Y0.75La0.25VO4 in I4_1/amd, no. 141, configurationally random alloy by r²SCAN => V/N 13.8 Å³/atom
monoclinic Fe4Al13 by r²SCAN => V/N 14.1 Å³/atom
Ca2Ge0.5Si0.5O4 in Pnma, no. 62, configurationally random alloy by r²SCAN => V/N 14.1 Å³/atom
tetragonal Zr3Te2 in I4/mmm, no. 139 by r2SCAN+rVV10 => V/N 25.6 Å³/atom
ZnRh0.5V1.5O4 in I4_1/a, no. 88, configurationally random alloy by r2SCAN+U => V/N 10.7 Å³/atom
Ca0.625Sr0.375V3O7 in Pnma, no. 62, configurationally random alloy by r2SCAN+U => V/N 13.2 Å³/atom
Ag0.75Cu0.25GaS2 in I-42d, no. 122, configurationally random alloy by r²SCAN => V/N 20.8 Å³/atom
Sr2V0.25Sn0.75O4 in I4/mmm, random alloy by r2SCAN+U => V/N 14.5 Å³/atom
rhombohedral SrLaRh in R-3m, no. 166 by r2SCAN+rVV10 => V/N 34.6 Å³/atom
Sr0.5Y0.5Ge in Cmcm, no. 63, configurationally random alloy by r²SCAN => V/N 25.5 Å³/atom
Ba5V2.5Cr2.5O14 in P-3m1, no. 164, configurationally random alloy by r2SCAN+U (remark: The cell didn't keep the structure that is given, since the atoms of one kind of site moved 0.15 Å together, so its values are those of a distorted form) => V/N 14.4 Å³/atom
orthorhombic Sc2Te in Pnma, no. 62 by r²SCAN => V/N 23.7 Å³/atom
Bi0.5Sb0.5Te in P-3m1, no. 164, configurationally random alloy by r2SCAN+rVV10 => V/N 33.7 Å³/atom
Sc2Ge0.5Si1.5O7 in C2/m, no. 12, configurationally random alloy by r²SCAN => V/N 11.7 Å³/atom
CaCu1.5Au0.5Si2 in I4/mmm, random alloy by r²SCAN => V/N 16.8 Å³/atom
La2Sb0.75Bi0.25 in I4/mmm, random alloy by r2SCAN+rVV10 => V/N 32.9 Å³/atom